DFT results

compound  symmetry  functional  remark  energy of formation [eV/atom]
Ti2WAl5  Pmmm  PBEsol  -  -0.30
Ga4InAlP4Sb2  P1  PBEsol  doubtful: it relaxed to a cell whose proportions differ from the given one's by over 8%  -0.27
Cd8S6SeTe  R3m  r²SCAN+D3(BJ)-ATM+SOC  doubtful: it includes the strain energy of another functional's geometry  -0.77
ZnRh4La2Ge3  P-4m2  optB88-vdW  doubtful: it includes the strain energy of another functional's geometry  -0.83
GaAl3In3SbAs6  Cm  HSE06  -  -0.43
CoNaF6  R-3  BLYP  -  -1.98
Ta2RuNi  P4/mmm  r2SCAN  -  -0.23
CuRh  P4/nmm  MS0  -  0.04